First-principles data

* YSc₄N₅ in Immm: PET-OMAD-S (machine-learned potential) atomic volume 11.8 Å³/atom
* LaAu, (110) slab, about 10 Å thick: DFT-LDA work function 3.09 eV
* GeSi₄C (010) surface in Cm, 7.2 Å film: DFT-LDA E_vac − E_CBM 5.00 eV
* In4Ga2Al2Sb5As3 in Pm: DFT-LDA mixing energy relative to In₂GaAlAs₄ and In₂GaAlSb₄ in the R3m structure 26.10 meV/atom
* Hf₂Ta₃NbC₆ in P2/m, tantalum-site molybdenum (site 1 of 2), 1 in 6: r2SCAN meta-GGA lattice parameter along the a axis 5.527 Å, lattice constant b 3.193 Å, c lattice constant 7.803 Å, ⟨d⟩ from the doped site to its 6 NNs 2.266 Å, ΔV_atom/V_atom -0.524 %
* Al₃Ga₅Te₄Se₂S₂, free-standing 2D crystal: HSE06+D3(BJ) (remark: doubtful) IP 6.15 eV
* YNi₂Ge₂ (100) surface in I4/mmm, 8.1 Å film: r2SCAN meta-GGA work function 4.27 eV
* TaWS2Se2 in P-6m2, neutral Ta vacancy, 24-atom cell, from the pure elements: DFT-LDA (remark: doubtful: it includes the strain energy of another functional's geometry) ΔEf 3.84 eV